Task: estimate the r2SCAN+U result for K2Mn7Fe4O20(OH)2 (space group P-1).
Answer: G-modulus 73 GPa and Young's modulus (Y) 186 GPa